Computed values

DFT (PBE) predicts that vanadium(II) oxide (VO) (space group I4/mmm) has a near-Fermi-level density of states (DOS, window half-width ≈ 0.4 eV) of 0.537 states/eV per atom and a highest spin magnetic moment among all atomic sites of 2.011 μ_B.

r2SCAN meta-GGA gives dirhodium phosphide (Rh2P) (space group Pnma) (remark: doubtful) a near-Fermi-level density of states (DOS, window half-width ≈ 0.4 eV) of 0.604 states/eV per atom.

r2SCAN+D3(BJ) gives AuAg2Cu2In7 (space group P2) (-3% biaxial strain in the (001) plane, other dimensions held) a near-Fermi-level density of states (DOS, window half-width ≈ 0.4 eV) of 0.341 states/eV per atom.

r2SCAN meta-GGA predicts that TiNbTa2Si8 (space group C222) (-2.4% biaxial strain in the (010) plane) has a near-Fermi-level density of states (DOS, window half-width ≈ 0.4 eV) of 0.274 states/eV per atom.